## L21 MnCo2Al, Ga_Mn, substitution level 1/8
MACE-MPA-0 (machine-learned potential) results
ΔE_sub: -0.15 eV

## MgCu2SiSe4 (space group Pmn21, #31), Cl_Se (site 1 of 3), substitution level 1/16
GGA-PBEsol results
ΔE_sub: 0.68 eV

## Hf5Te4 (space group I4/m, #87), Se_Te, substitution level 1/12
GGA-PBEsol results
ΔE_sub: -0.61 eV

## Hf3V2Se9Te (space group P3m1), Bi substituting for V (next to 6 Se), 1 in 6
vdW-DF-cx results
remark: doubtful: it includes the strain energy of another functional's geometry
ΔE_sub: 1.28 eV

## Ta3CN2 (space group P-6m2), Si substituting for C, 1 in 8
OFR2 results
remark: doubtful: it includes the strain energy of another functional's geometry
ΔE_sub: 3.65 eV

## Ag2HgGeSe3Te (space group Cm, #8), Cd_Ag, substitution level 1/8
r2SCAN+SOC results
remark: doubtful: it includes the strain energy of another functional's geometry
ΔE_sub: -0.59 eV

## hafnium diboride (space group P-3m1, #164), Sn_Hf, substitution level 1/18
TM results
remark: doubtful: it includes the strain energy of another functional's geometry
ΔE_sub: 6.79 eV

## Sb2AsS2 (space group C2/m, #12), Mo_Sb (3-fold site), substitution level 1/12
rVV10 results
ΔE_sub: 1.71 eV

## ordered Mg0.5Zn0.5Sc (space group P4mm, #99), Ga_Zn, substitution level 1/8
OFR2 results
remark: doubtful: it includes the strain energy of another functional's geometry
ΔE_sub: -0.43 eV

## TiMoN2 (space group P-3m1, #164), P_N, substitution level 1/18
r²SCAN results
ΔE_sub: 3.12 eV

## ReSTe (space group F-43m), W substituting for Re, 1 in 16
LDA results
remark: doubtful: it includes the strain energy of another functional's geometry
ΔE_sub: -0.74 eV

## antiperovskite Sr3SnO (space group Pm-3m), Ge substituting for Sn, 1 in 7
BEEF-vdW results
remark: doubtful: it includes the strain energy of another functional's geometry
ΔE_sub: 0.53 eV

## Sr4Ti4O11 (space group Pmm2), N substituting for O (site 1 of 5), 1 in 22
HSE results
remark: doubtful: it includes the strain energy of another functional's geometry
ΔE_sub: 2.98 eV

## BaMg6Sn2 (space group P4/mmm, #123), Li_Mg (14-fold site), substitution level 1/24
SevenNet-l3i5 (machine-learned potential) results
ΔE_sub: -0.25 eV

## Sc2Pd2Sn (space group P4/mbm, #127), Ga_Sn, substitution level 1/6
optPBE-vdW results
remark: doubtful: it includes the strain energy of another functional's geometry
ΔE_sub: 0.33 eV

## bismuth tetratitanate (space group P-1, #2), Se_O (site 5 of 6), substitution level 1/22
HSE results
remark: doubtful: the cells may differ in a second way, such as a distortion that only some of them made, so their differences needn't come from the stated change
ΔE_sub: 4.87 eV

## Sr2Ir3AgGa4 (space group C222, #21), Al_Ga (site 3 of 3), substitution level 1/12
r²SCAN results
ΔE_sub: -0.15 eV

## HfCuGe2 (space group P4/nmm, #129), Ti_Hf, substitution level 1/8
r2SCAN+SOC results
ΔE_sub: 0.37 eV

## WMo2Ge3Si3 (space group Cm), Nb substituting for Mo (next to 6 Ge and 4 Si), 1 in 6
rev-vdW-DF2 results
remark: doubtful: it includes the strain energy of another functional's geometry
ΔE_sub: -0.26 eV

## GeSi5 (space group Amm2, #38), Sn_Ge, substitution level 1/12
r2SCAN+rVV10+SOC results
remark: doubtful: it includes the strain energy of another functional's geometry
ΔE_sub: 0.51 eV

## wurtzite CdTe (space group P63mc), V substituting for Cd, 1 in 18
N12 results
remark: doubtful: it includes the strain energy of another functional's geometry
ΔE_sub: 1.82 eV

## TiNb3Co8 (space group P3m1, #156), Ta_Nb (next to 12 Co and 4 Nb), substitution level 1/9
BEEF-vdW results
remark: doubtful: it includes the strain energy of another functional's geometry
ΔE_sub: -0.14 eV

## Ti3Rh2Au (space group P4/mmm, #123), Nb_Ti (next to 8 Rh and 4 Ti), substitution level 1/12
GGA-PBEsol results
remark: doubtful
ΔE_sub: 0.97 eV

## MgZn2SeTe2 (space group P3m1, #156), As_Te (next to 3 Mg and 1 Zn), substitution level 1/18
r2SCAN+D4 results
ΔE_sub: 1.62 eV